HSE06 on r2SCAN geometries run on Ga2O3 (amorphous), 108 O atoms, pristine, quenched model 7 (remark: such values missed their lab check; a learned potential made the glass) finished: mean absolute ¹⁷O NQCC (C_Q) over all O nuclei = 5.43 MHz, mean oxygen-17 quadrupolar coupling magnitude C_Q for the 99 atoms with 3 metal nearest neighbours = 5.62 MHz, mean oxygen-17 quadrupolar coupling magnitude C_Q for the 7 atoms with 4 metal nearest neighbours = 2.63 MHz